Computed values

* Rh3Y2Zr [P-3m1], (10-10) surface, 4.1 Å thick film: PBEsol surface energy 1.58 J/m2
* FeZr3 [Cmcm], (100) surface, 8.1 Å thick film: r2SCAN+rVV10 (remark: doubtful: it includes the strain energy of another functional's geometry) surface energy 1.85 J/m2
* MgZn2P2 [P-3m1], (11-20) surface, 9.8 Å film: LAK (remark: doubtful: it includes the strain energy of another functional's geometry) surface energy 0.80 J/m2
* PbCd4Te5 [Imm2], (100) surface, 9.2 Å film: r2SCAN surface energy 0.23 J/m2
* AuBiSr [F-43m], (110) surface, 12.5 Å thick film: LDA (remark: doubtful: it includes the strain energy of another functional's geometry) surface energy 0.87 J/m2
* Cd4HgS4Se [Cm], (010) surface, 6.2 Å film: r2SCAN surface energy 0.43 J/m2
* RhSb [Pnma], (001) surface, 6.3 Å film: PBEsol surface energy 1.12 J/m2
* Al4CoRh5 [P4/mmm], (110) surface, 4.2 Å thick film: PBEsol surface energy 2.25 J/m2
* CoFe2 [Fmmm], (001) surface, 11.9 Å thick film: r2SCAN (remark: doubtful: it includes the strain energy of another functional's geometry) surface energy 2.66 J/m2
* CuV3 [Cmmm], (010) surface, 7.8 Å thick film: HISS (remark: doubtful: it includes the strain energy of another functional's geometry) surface energy 2.44 J/m2
* Sr2FeNbO6 [P21/c], (010) surface, 8.3 Å film: r2SCAN (remark: not the ground state) surface energy 1.25 J/m2
* GeMgTa [P4/nmm], (100) surface, 11.9 Å thick film: PBEsol surface energy 1.79 J/m2
* Al2AsBi [I-42d], (110) surface, 10.6 Å thick film: HSE06 surface energy 0.59 J/m2
* As3GaIn4P2 [C2], (100) surface, 4.7 Å thick film: PBEsol surface energy 0.90 J/m2
* GeSi2Ti2V [Cmmm], (010) surface, 10.7 Å thick film: vdW-DF-cx (remark: doubtful: it includes the strain energy of another functional's geometry) surface energy 1.42 J/m2
* NbRu3Ni2Al4 [Amm2], (010) surface, 8.4 Å film: HSE06 (remark: doubtful: it includes the strain energy of another functional's geometry) surface energy 2.28 J/m2